r2SCAN+DMFT at 600 K with a fixed double counting predicts that hexagonal Sc3CrC2N2 in P63/mmc, hexagonal (double counting: fixed, bands: r2scan, kelvin: 600) has a magnetic-ion contribution to the states at the poorer edge of the DMFT gap (0 if there is no gap or a wide band sets it) of 0.00 %. r2SCAN predicts that BaSrMgWO6 in F-43m has a V/N of 12.9 Å3/atom. r2SCAN gives the (021) surface of LaFe5P3 in Cmcm a surface energy γ of 1.61 J/m^2. r2SCAN gives the (102) surface of Li2VN2 in P42/nmc a surface energy γ of 0.71 J/m^2. DD-RSH-CAM with spin-orbit coupling predicts that monoclinic AsSe2 in P21, monoclinic has a theoretical band-gap energy of 1.38 eV. r2SCAN, of the electrons alone, at long wavelengths gives Ge2TeO6 in P-31m a refractive index of 2.418 and a refractive index anisotropy (Δn) of 0.051. r2SCANh predicts that CuCdO2 in C2/m has a largest local moment of 0.68 μB, a Js of 0.00 T and a magnetic energy difference ΔE = E_other − EFM (lowest-energy other order) of -13 meV per magnetic atom. r2SCAN predicts that tetragonal Mn4CuGe in P4/mmm, tetragonal has an enthalpy of formation of -0.08 eV per atom. r2SCAN gives triclinic Au3AlO4 in P-1, triclinic a modulus of rigidity (G) of 46 GPa and a Young's modulus of 125 GPa. r2SCAN+rVV10 gives monoclinic Ge2WSe7 in C2, monoclinic a theoretical band-gap energy of 0.94 eV. r2SCAN+U predicts that the (10-2) surface of MnFeF5 in C2/c has a surface energy γ of 0.47 J/m^2. r2SCAN+rVV10 predicts that In2RuMoSe6 in P1 has an enthalpy of formation of -0.59 eV per atom.